Calculated properties

We ran DD-RSH-CAM on calcium replacing aluminum in ordered AlSb₀.₁₂₅As₀.₈₇₅ (F4̄3m) (ordered alloy, 16e site, 4 As neighbours at a mean 2.48 Å) and found that its distance between Ca and its nearest neighbor As in the 0 charge state is 2.79 angstrom, its displacement of Ca from the lattice site in charge state 0 is 0.21 angstrom, its distance between Ca and its nearest neighbor As in the -1 charge state is 2.76 angstrom and its displacement of Ca from the lattice site in charge state -1 is 0.03 angstrom.